Simulation summary

formula & space group & case & theory & remark & energy of substitution [eV] \\
\hline
In8RhLa2 & Cmmm & Pb_In (site 1 of 3), substitution level 1/24 & r2SCAN+SOC & doubtful: it includes the strain energy of another functional's geometry & -0.01 \\
LaBiTe & P4/nmm & P substituting for Te, 1 in 8 & PET-OMAD-S (machine-learned potential) & - & 0.86 \\